Calculated properties

RhPoBr [No. 12]
functional: rVV10
remark: without LO-TO splitting
highest phonon wavenumber at q = 0 (without LO–TO splitting): 198 cm-1